Simulation summary

1. La2MnPt3Si4 (P-4m2): r2SCAN meta-GGA mean Bader charge (La) 1.60 e, mean Bader charge (Mn) 0.55 e, mean Bader charge (Pt) -1.79 e, mean Bader charge (Si) 0.40 e
2. CsTaN2 (I-42d): r2SCAN meta-GGA mean Bader charge (Cs) 0.80 e, mean Bader charge (Ta) 2.49 e, mean Bader charge (N) -1.65 e
3. Na3Ca2WO6 (C2/m): r2SCAN+U mean Bader charge (Na) 0.87 e, mean Bader charge (Ca) 1.53 e, mean Bader charge (W) 2.78 e, mean Bader charge (O) -1.41 e
4. MnVO4 (Cmcm): r2SCAN+U mean Bader charge (Mn) 1.92 e, mean Bader charge (V) 2.30 e, mean Bader charge (O) -1.06 e
5. farringtonite-type Co3(PO4)2 (P21/c): r2SCAN+U mean Bader charge (Co) 1.47 e, mean Bader charge (P) 3.88 e, mean Bader charge (O) -1.52 e
6. ScInS2 (R3m): r2SCAN meta-GGA mean Bader charge (Sc) 1.86 e, mean Bader charge (In) 0.69 e, mean Bader charge (S) -1.27 e
7. LiCr2AsO6 (R3): r2SCAN+U mean Bader charge (Li) 0.90 e, mean Bader charge (Cr) 1.89 e, mean Bader charge (As) 2.82 e, mean Bader charge (O) -1.25 e
8. K3In3RuO8 (R-3m): r2SCAN meta-GGA mean Bader charge (K) 0.84 e, mean Bader charge (In) 1.89 e, mean Bader charge (Ru) 1.81 e, mean Bader charge (O) -1.25 e
9. U2Ru2Sn (P4/mbm): r2SCAN meta-GGA mean Bader charge (U) 1.23 e, mean Bader charge (Ru) -1.08 e, mean Bader charge (Sn) -0.29 e
10. CuAuTe2 (I-42d): r2SCAN+rVV10 mean Bader charge (Cu) 0.18 e, mean Bader charge (Au) -0.26 e, mean Bader charge (Te) 0.04 e
11. ZnInGaBr4 (P21/m): r2SCAN+rVV10 mean Bader charge (Zn) 1.00 e, mean Bader charge (In) 0.77 e, mean Bader charge (Ga) 0.69 e, mean Bader charge (Br) -0.61 e
12. Zr2Rh2Ga3 (C2/m): r2SCAN meta-GGA mean Bader charge (Zr) 1.61 e, mean Bader charge (Rh) -1.42 e, mean Bader charge (Ga) -0.13 e
13. Tl3AsS3 (R3m): r2SCAN+rVV10 mean Bader charge (Tl) 0.56 e, mean Bader charge (As) 0.79 e, mean Bader charge (S) -0.82 e
14. H14B12O12 (P21/c): r2SCAN+rVV10 mean Bader charge (H) 0.65 e, mean Bader charge (B) 0.67 e, mean Bader charge (O) -1.42 e
15. K2MnHf3S8 (R3m): r2SCAN+rVV10 mean Bader charge (K) 0.84 e, mean Bader charge (Mn) 1.29 e, mean Bader charge (Hf) 2.27 e, mean Bader charge (S) -1.22 e
16. Ag5Au6Zn (C2/m): r2SCAN meta-GGA mean Bader charge (Ag) 0.14 e, mean Bader charge (Au) -0.21 e, mean Bader charge (Zn) 0.54 e
17. La2Pd2Ge (C2/c): r2SCAN meta-GGA mean Bader charge (La) 1.41 e, mean Bader charge (Pd) -0.95 e, mean Bader charge (Ge) -0.92 e
18. C12H14Cl4N2Pt (P-1): r2SCAN+rVV10 mean Bader charge (N) -1.37 e, mean Bader charge (H) 0.16 e, mean Bader charge (Pt) 0.59 e, mean Bader charge (C) 0.17 e, mean Bader charge (Cl) -0.55 e
19. EuCrGeO5 (Pbam): r2SCAN+U mean Bader charge (Eu) 2.07 e, mean Bader charge (Cr) 1.91 e, mean Bader charge (Ge) 2.49 e, mean Bader charge (O) -1.30 e
20. Cu3Se2Br (Cc): r2SCAN meta-GGA mean Bader charge (Cu) 0.53 e, mean Bader charge (Se) -0.54 e, mean Bader charge (Br) -0.50 e
21. Zr8Mn (I4/mmm): r2SCAN meta-GGA mean Bader charge (Zr) 0.14 e, mean Bader charge (Mn) -0.91 e
22. FeNi4 (Immm): r2SCAN meta-GGA mean Bader charge (Fe) 0.41 e, mean Bader charge (Ni) -0.10 e
23. Mo3Pd2N (P4132): r2SCAN meta-GGA mean Bader charge (Mo) 0.93 e, mean Bader charge (Pd) -0.63 e, mean Bader charge (N) -1.51 e
24. Na3Mn2ScSe6 (C2/m): r2SCAN meta-GGA mean Bader charge (Na) 0.85 e, mean Bader charge (Mn) 1.23 e, mean Bader charge (Sc) 1.82 e, mean Bader charge (Se) -1.14 e
25. FePuF6 (P-1): r2SCAN+U mean Bader charge (Fe) 2.14 e, mean Bader charge (Pu) 2.41 e, mean Bader charge (F) -0.76 e
26. Ta2IrSi2 (C2/m): r2SCAN meta-GGA mean Bader charge (Ta) 1.18 e, mean Bader charge (Ir) -2.15 e, mean Bader charge (Si) -0.10 e
27. Rh2GeBi (Pmc21): r2SCAN meta-GGA mean Bader charge (Rh) -0.43 e, mean Bader charge (Ge) 0.38 e, mean Bader charge (Bi) 0.49 e
28. C6H10O3 (P32): r2SCAN+rVV10 mean Bader charge (C) 0.43 e, mean Bader charge (H) 0.10 e, mean Bader charge (O) -1.19 e
29. SrMg5Cu2 (Immm): r2SCAN meta-GGA mean Bader charge (Sr) 1.33 e, mean Bader charge (Mg) 1.05 e, mean Bader charge (Cu) -3.29 e
30. ScRh2Si3 (I4/mmm): r2SCAN meta-GGA mean Bader charge (Sc) 1.68 e, mean Bader charge (Rh) -1.57 e, mean Bader charge (Si) 0.49 e
31. ScIrCuSn (F-43m): r2SCAN meta-GGA mean Bader charge (Sc) 1.57 e, mean Bader charge (Ir) -1.70 e, mean Bader charge (Cu) -0.19 e, mean Bader charge (Sn) 0.32 e
32. SrSbAs (Pm): r2SCAN+rVV10 mean Bader charge (Sr) 1.39 e, mean Bader charge (Sb) -0.49 e, mean Bader charge (As) -0.89 e